First-principles data

PET-OMat-S (machine-learned potential) run on Ni3AgCu2Sn2 (space group Pmm2) finished: ΔE_f = -0.03 eV per atom
rev-vdW-DF2 run on Ga2SeS (space group P3m1), at 4.5 GPa finished: hole eff. mass (directional harmonic avg.) = 0.233 mₑ
GGA-PBE run on BeNi (space group Pm-3m), +1.6% biaxial strain in the (001) plane finished: near-Fermi-level density of states (DOS, window half-width ≈ 0.2 eV) = 0.460 states/eV per atom, average Fermi velocity = 4.788 10⁵ m/s, E_strain = 2.556 meV/atom, average in-plane stress (tensile positive) = 3.447 GPa
PBEsol0 run on Sc2MgSnO6 (space group P-6m2) finished: calculated minimum direct band gap = 3.158 eV
GLLB-SC run on BaSrHf2O6 (space group P4/mmm) (remark: doubtful) finished: hole eff. mass (directional harmonic avg.) = 1.495 mₑ
MACE-MPA-0 (machine-learned potential) run on IrCo2Ni (space group P4/mmm), at 8 GPa finished: lowest zone-center optical phonon frequency (negative if imaginary) = 119.1 cm-1
LDA run on CdTiO3 (space group Imma) finished: hole eff. mass (directional harmonic avg.) = 1.693 mₑ
PBE+D3(BJ) run on Mo2Se3Te (space group P-3m1), P-3m1 order with 6% unlike pairs finished: D_calc = 7.439 g/cm^3, average nearest-neighbor distance = 2.560 Å, unit-cell edge length a = 3.327 Å, unit-cell parameter c = 25.91 Å